* NbSi2 (P6222), Ta migration by the interstitial mechanism: RPBE on r2SCAN geometries (remark: not checked against measurements) migration energy along [001] 0.85 eV, activation energy for migration in three dimensions 1.11 eV, transition-state solution energy of Ta, highest saddle, vs. elemental bulk Ta 5.44 eV, E_int − E_min, with E_int for the true interstitial and E_min for the lowest-energy form, on a host site 0.10 eV, migration barrier for purely interstitial diffusion, without occupying a host lattice site 0.75 eV
* diffusion of the interstitial N along the coincidence interface of Si-terminated NiSi2(111) with Ti-terminated TiN(111), matched at 7:12 surface cells, rotated by 10.9°, TiN strained by -2.8% and -2.8%: DFT-PBEsol (remark: the same calculation in r2SCAN missed its lab check; an idealized interface) migration energy along [1̄01] 1.45 eV, migration energy along [12̄1] 1.45 eV, lowest-direction migration energy relative to bulk 1.10 eV, migration barrier in the easiest direction minus the bulk's, plus the segregation energy -1.11 eV
* AlTi₂C (No. 194), interstitial Ga (Gaᵢ) diffusion: DFT-r2SCAN (remark: not checked against measurements) migration barrier within the (001) plane 0.16 eV, upper-bound activation energy for migration in three dimensions 7.50 eV, transition-state solution energy of Ga, highest saddle, vs. elemental bulk Ga 0.40 eV
* Ti₂CN (No. 141), interstitial Ta (Taᵢ) diffusion, ordered alloy: PBEsol on r2SCAN geometries (remark: not checked against measurements) migration energy along [100] 2.24 eV, upper-bound activation energy for migration in three dimensions 3.00 eV, transition-state solution energy of Ta, highest saddle, vs. elemental bulk Ta 11.09 eV
* Nb₄N₃ (No. 139), interstitial Mn (Mnᵢ) diffusion: PBEsol on r2SCAN geometries (remark: not checked against measurements; a lower path may be missing) activation energy for migration in three dimensions 2.58 eV, transition-state solution energy of Mn, highest saddle, vs. elemental bulk Mn 6.47 eV
* diffusion of the interstitial H along the Σ5 (001) twist grain boundary in diamond-cubic Si, charge -1: DFT-r2SCAN (remark: not checked against measurements; no finite-size charge correction; a filled level lies in the conduction band, so the defect's own charge may not be the cell's) migration energy along [1̄30] 1.16 eV, lowest-direction migration energy relative to bulk 0.39 eV
* the W adatom on Si-terminated C11b WSi2(101), ideal cut, lowest-energy termination: DFT-PBEsol (remark: the same calculation in r2SCAN missed its lab check on pure metals' adatoms; a lower path may exist; this ideal face wouldn't be stable in equilibrium) migration energy perpendicular to [010] 1.97 eV
* MoP (P-6m2), Sn migration by the interstitial mechanism: optB86b-vdW on r2SCAN geometries (remark: not checked against measurements) migration barrier within the (001) plane 3.17 eV, activation energy for migration in three dimensions 3.26 eV, transition-state solution energy of Sn, highest saddle, vs. elemental bulk Sn 10.58 eV, E_int − E_min, with E_int for the true interstitial and E_min for the lowest-energy form, on a host site 2.90 eV, migration barrier for purely interstitial diffusion, without occupying a host lattice site 0.36 eV
* IrAl (Pm-3m), Sb migration by the vacancy mechanism, on Ir's site, paired with a vacancy of Ir: PBEsol on r2SCAN geometries (remark: not checked against measurements; an upper bound; activation energies built on it missed their lab check) activation energy for migration in three dimensions 4.14 eV, E_saddle,max (solute hops) − E_min (solute–vacancy pair) 1.15 eV
* Ta2AlC (P63/mmc), Li migration by the interstitial mechanism: RPBE on r2SCAN geometries (remark: not checked against measurements) migration barrier within the (001) plane 0.59 eV, upper-bound activation energy for migration in three dimensions 5.07 eV, transition-state solution energy of Li, highest saddle, vs. elemental bulk Li 2.18 eV
* AlOs (No. 221), In diffusion by exchange with a vacancy, substitutional on the Os site, paired with V_Os: DFT-r2SCAN (remark: not checked against measurements; an upper bound; activation energies built on it missed their lab check) activation energy for migration in three dimensions 3.08 eV, E_saddle,max (solute hops) − E_min (solute–vacancy pair) 2.18 eV
* diffusion of the pair of substitutional Si and a vacancy on Al sites in bulk θ-CuAl2: DFT-PBEsol (remark: the same calculation in r2SCAN missed its lab check) migration energy barrier 0.78 eV